{"formula": "interstitial O near the a-Al2O3/a-SiO2 interface", "case": "at a depth of 2.7 Å in amorphous Al2O3 from interface 1, bonded to 1 Al + 1 Si for q = 0 and to 3 Al for q = -2", "xc": "TASK", "remark": "one site in one model; a metastable level in HSE06; the defect moves or rebonds away from this site; its depth differs with its charge; the same calculation in HSE06 missed its lab check", "E(0/-1) − E_V, with E_V of amorphous Al2O3 [eV]": 0.89}
{"formula": "As vacancy near the As-terminated In0.5Ga0.5As(001)/Al2O3 interface", "case": "distance into In0.5Ga0.5As from interface 1 of 6.8 Å, interface 1 being the upper (001) face of In0.5Ga0.5As with As termination, against Al2O3, neighbours 2 Ga + 2 In", "xc": "HSE06", "remark": "one site in one model; one charge is only metastable; this method missed its lab check", "E(+2/+1) − E_V, with E_V of amorphous Al2O3 [eV]": 3.51, "E_c − E(+2/+1), amorphous Al2O3 [eV]": 1.92, "defect transition level (+1/0) above E_V of In0.5Ga0.5As [eV]": 0.77, "trap depth below the In0.5Ga0.5As conduction band edge, +1/0 transition [eV]": -0.25, "E(+1/0) − E_V, with E_V of amorphous Al2O3 [eV]": 4.83, "E_c − E(+1/0), amorphous Al2O3 [eV]": 0.61}